Computed values

Calculations on HfVS2Te2 [P-3m1] (at the lattice parameters of HfSnS2Te2) with rVV10+SOC yield a density of states within about 0.2 eV of the Fermi energy of 0.808 states/eV per atom, a highest spin magnetic moment among all atomic sites of 1.539 μB and a highest atom-resolved orbital moment mL in absolute value of 0.031 μB.
With r²SCAN, we obtain for Hf3Si2 [P4/mbm] (under biaxial strain of -2% in the (110) plane) a density of states within about 0.2 eV of the Fermi energy of 0.638 states/eV per atom, an energy relative to the unstrained structure of 13.33 meV atom⁻¹ and an average in-plane stress (σxx + σyy)/2 (tensile > 0) of -6.004 GPa.
With r²SCAN, we obtain for PtRhB2 [I-4m2] a density of states within about 0.2 eV of the Fermi energy of 0.444 states/eV per atom and a mean magnitude of the group velocity on the Fermi surface of 5.112 10⁵ m/s.
Calculations on Hf2SnSb3 [P-4m2] with AM05 yield a density of states within about 0.2 eV of the Fermi energy of 0.373 states/eV per atom.
With LDA, we obtain for LaAuAl6 [P4/mmm] a density of states within about 0.2 eV of the Fermi energy of 0.291 states/eV per atom.
With GGA-PBEsol, we obtain for Pt2Mo-type MoNi2 [Immm] a density of states within about 0.2 eV of the Fermi energy of 0.711 states/eV per atom and a mean magnitude of the group velocity on the Fermi surface of 3.830 10⁵ m/s.
Calculations on SrTiPt [P4/nmm] with LDA yield a density of states within about 0.2 eV of the Fermi energy of 0.997 states/eV per atom.
Calculations on MoCu5 [Cmmm] with r2SCAN-L yield a density of states within about 0.2 eV of the Fermi energy of 0.531 states/eV per atom.
Calculations on Ca2RuZn6 [P-3m1] with LDA yield a density of states within about 0.2 eV of the Fermi energy of 0.388 states/eV per atom.
With GAM, we obtain for Sr2Si3Al5 [P-4m2] (remark: doubtful: it relaxed to a cell whose proportions differ from the given one's by over 8%) a density of states within about 0.2 eV of the Fermi energy of 0.409 states/eV per atom.
With optB88-vdW, we obtain for La4SnSe3 [I4/mmm] ([100] axis strained by +1.6%, remaining dimensions unchanged) a density of states within about 0.2 eV of the Fermi energy of 0.503 states/eV per atom.
With r2SCAN+rVV10, we obtain for TaNi2In [Fm-3m] a density of states within about 0.2 eV of the Fermi energy of 0.531 states/eV per atom and a mean magnitude of the group velocity on the Fermi surface of 3.914 10⁵ m/s.
Calculations on Ca2La2Ru [P4/mmm] with GGA-PBEsol yield a density of states within about 0.2 eV of the Fermi energy of 0.947 states/eV per atom, a Voigt–Reuss–Hill shear modulus of 17.56 GPa, a Hill-averaged Young's modulus of 45.67 GPa, an elastic tensor component C11 of 70.58 GPa, an elastic tensor component C12 of 36.03 GPa and an elastic tensor component C13 of 19.59 GPa.
Calculations on NiAs-type IrSn [P6_3/mmc] with HSE yield a density of states within about 0.2 eV of the Fermi energy of 0.314 states/eV per atom and a mean magnitude of the group velocity on the Fermi surface of 8.812 10⁵ m/s.
Calculations on Sb2CrO2Te3 [I4/mmm] with AM05 yield a density of states within about 0.2 eV of the Fermi energy of 0.565 states/eV per atom, a spin polarization around the Fermi energy of 21.61 % and a highest spin magnetic moment among all atomic sites of 3.182 μB.
With HISS, we obtain for Hf2GaN [P6_3/mmc] ([1-100] axis strained by +1.5%, remaining dimensions unchanged) (remark: doubtful) a density of states within about 0.2 eV of the Fermi energy of 0.258 states/eV per atom.
Calculations on ZrNb [P4/nmm] with rev-vdW-DF2 yield a density of states within about 0.2 eV of the Fermi energy of 1.452 states/eV per atom and a mean magnitude of the group velocity on the Fermi surface of 3.869 10⁵ m/s.
With GGA-PBEsol, we obtain for Pt2AgCu5 [I4/mmm] a density of states within about 0.2 eV of the Fermi energy of 0.384 states/eV per atom, a Voigt–Reuss–Hill shear modulus of 59.09 GPa, a Hill-averaged Young's modulus of 160.5 GPa, an elastic tensor component C11 of 284.0 GPa, an elastic tensor component C12 of 117.1 GPa and an elastic tensor component C13 of 172.2 GPa.
With TPSS, we obtain for Ti2SiC [P4/mmm] (+1% uniaxial strain along [100], other dimensions held) a density of states within about 0.2 eV of the Fermi energy of 0.197 states/eV per atom and a mean magnitude of the group velocity on the Fermi surface of 3.474 10⁵ m/s.
Calculations on In4AlAs3Sb2 [R3m] (under biaxial strain of -0.75% in the (0001) plane) with optB88-vdW yield a density of states within about 0.2 eV of the Fermi energy of 0.038 states/eV per atom.
Calculations on Ir2AgZn4 [Cmmm] with WC yield a density of states within about 0.2 eV of the Fermi energy of 0.266 states/eV per atom.
Calculations on TiMo6Ga [Amm2] with HSE03+SOC (remark: doubtful: the average over energy may be far from the value at the Fermi level itself, and can even change the other way) yield a density of states within about 0.2 eV of the Fermi energy of 0.673 states/eV per atom.
Calculations on La2Cu2GeSn [P-6m2] with r²SCAN (remark: doubtful: the average over energy may be far from the value at the Fermi level itself, and can even change the other way) yield a density of states within about 0.2 eV of the Fermi energy of 0.367 states/eV per atom.
Calculations on Y2NiZn [P4/mmm] (at the lattice parameters of Y2AuZn) with WC yield a density of states within about 0.2 eV of the Fermi energy of 0.668 states/eV per atom and a mean magnitude of the group velocity on the Fermi surface of 4.472 10⁵ m/s.